Calculated properties

crystal, space group, system, functional, remark, result
Ag2TeS3, Cc, "selenium at the sulfur position (site 3 of 3), 4.17% Se doping", DD-RSH-CAM, "doubtful: the k-points may have missed a band edge, or a crossing of bands", theoretical widest gap in the density of states around EF 2.828 eV; theoretical E_gap (HOMO-LUMO) 2.828 eV
Li2O, -, "slab cut parallel to the (311) plane, ~14 Å thick, outermost Li replaced by Ag", DFT (PBEsol), -, IP 4.79 eV
K2MoO2S2, C2/c, "antimony at the sulfur position, 1/8 substitution", hybrid DFT (HSE06), doubtful: it includes the strain energy of another functional's geometry, energy of substitution 3.13 eV
Ti2Rh3, -, "(001) film, about 8 Å thick, with Co for the outermost Rh", MS0, doubtful, magnetic moment per atom 0.26 Bohr magnetons per atom
ScCo2Sn, Fm-3m, "Hf substituting for Sc, 1 in 8", DFT (PBEsol), -, "cell length a 6.125 Å; ⟨dNN⟩ (dopant site, 8-fold coordination) 2.629 Å; relative change in volume per atom 0.330 %"
Mg5PdIn, P4/mmm, -, r²SCAN+SOC, -, density of states N(E) averaged over approximately EF ± 0.4 eV 0.326 states/eV per atom
Ta3W3C2N4, P3m1, "neutral C vacancy (next to 6 W), 48-atom cell", r²SCAN+SOC, -, density of states N(E) averaged over approximately EF ± 0.4 eV 0.179 states/eV per atom
FeGe2, -, "slab cut parallel to the (100) plane, ~9 Å thick, outermost Ge replaced by Si", DFT (r2SCAN), -, magnetic moment per atom 0.53 Bohr magnetons per atom
LaNiSnSi, Cmcm, "(001)-oriented surface, film thickness 8.6 Å", SOGGA, -, density of states N(E) averaged over approximately EF ± 0.2 eV 0.637 states/eV per atom
PrNi2Ge2, I4/mmm, -, DFT (PBEsol), -, density of states N(E) averaged over approximately EF ± 0.4 eV 1.830 states/eV per atom; degree of spin polarisation around EF 57.63 %; maximum site-projected spin moment 1.951 Bohr magnetons
Bi2PoSe2, R3m, -, HSE06+D3(BJ), -, theoretical VBM–CBM gap 0.62 eV
Cd4As7P, P1, -, mTASK, -, effective mass of electrons 0.24 m_0
InAl5, P4/mmm, "(110)-oriented surface, film thickness 6.3 Å", GAM, -, workfunction 4.29 eV
Zr2Ge, I4/mmm, -, DFT (PBEsol), -, softest optical mode frequency at q = 0 (negative if unstable) 103.7 cm⁻¹
LaScZn2, P4/mmm, "neutral interstitial oxygen atom, supercell of 32 atoms", DFT (PBEsol), -, density of states N(E) averaged over approximately EF ± 0.4 eV 0.863 states/eV per atom
FeGa3, P42/mnm, "tellurium at the gallium position (3-fold site), 1/24 substitution", DFT (r2SCAN), doubtful, theoretical E_gap (HOMO-LUMO) 0.000 eV
NbPd, -, "slab cut parallel to the (100) plane, film thickness ~9 Å, plane indexed on the ordered lattice, V replacing the outermost Nb atoms", v2-sregTM, -, density of states N(E) averaged over approximately EF ± 0.2 eV 0.945 states/eV per atom; degree of spin polarisation around EF 25.60 %; maximum site-projected spin moment 1.011 Bohr magnetons
ThCo9Si2, I41/amd, "iron at the cobalt position (10-fold site), 1/18 substitution", DFT (r2SCAN), -, density of states N(E) averaged over approximately EF ± 0.4 eV 0.942 states/eV per atom; degree of spin polarisation around EF -47.57 %; total magnetization of the cell 24.41 Bohr magnetons; maximum site-projected spin moment 2.739 Bohr magnetons
Nb2MoZn, P4/mmm, "(110) surface, 9.2 Å film", rev-vdW-DF2, doubtful: it includes the strain energy of another functional's geometry, surface energy per unit area 2.40 J/m2
Cu3AsS4, P-43m, "bismuth at the arsenic position, 1/4 substitution", r²SCAN+D4, doubtful: it includes the strain energy of another functional's geometry, energy of substitution -0.13 eV
Zr2Ti3CrN6, Amm2, "neutral vacancy on the nitrogen sublattice (site 3 of 6), pure-element reservoirs, 24-atom supercell", DFT (r2SCAN), doubtful: it includes the strain energy of another functional's geometry, defect formation enthalpy ΔHf 3.45 eV
Ag2CuPTe4, I-4, "palladium at the silver position (site 2 of 2), 1/8 substitution", MS0, doubtful: it includes the strain energy of another functional's geometry, energy of substitution -0.02 eV
Cs2MgCrH6, P-3m1, "neutral cesium self-interstitial, supercell of 30 atoms", hybrid DFT (HSE06), -, theoretical E_gap (HOMO-LUMO) 0.000 eV; total magnetization of the cell 5 Bohr magnetons; maximum site-projected spin moment 1.870 Bohr magnetons
CaGa2Al, Pnma, "neutral gallium-on-aluminum antisite, supercell of 32 atoms", DFT (r2SCAN), -, density of states N(E) averaged over approximately EF ± 0.4 eV 0.285 states/eV per atom
Zn8S3Te5, Pm, "neutral Zn vacancy (site 5 of 8), 32-atom cell, from the pure elements", hybrid DFT (HSE06), doubtful: it includes the strain energy of another functional's geometry, defect formation enthalpy ΔHf 2.90 eV
CaSrCd2, R3m, -, DFT (r2SCAN), -, volume per atom 35.8 Å3/atom
Ba8La, I4/mmm, -, r²SCAN+SOC, -, density of states N(E) averaged over approximately EF ± 0.4 eV 1.777 states/eV per atom
TaWB, P4/mbm, -, r²SCAN+SOC, doubtful: it includes the strain energy of another functional's geometry, formation energy from the elements -0.48 eV atom⁻¹
MnCo2PdNi4, Pmmm, -, DFT (PBEsol), -, theoretical VBM–CBM gap 0.00 eV
YCo2Ni2Sn6, Fmm2, -, MS-PBEl, doubtful: it includes the strain energy of another functional's geometry, formation energy from the elements -0.31 eV atom⁻¹
Ag2ZnSiTe4, I-42m, "aluminum at the silicon position, 1/5 substitution", DFT (r2SCAN), doubtful, energy of substitution -1.22 eV
In2Ga3Al2N7, Cm, "neutral N vacancy (next to 2 Al, 1 Ga and 1 In), 42-atom cell, from the pure elements", r²SCAN+D3(BJ), doubtful: it includes the strain energy of another functional's geometry, defect formation enthalpy ΔHf 4.45 eV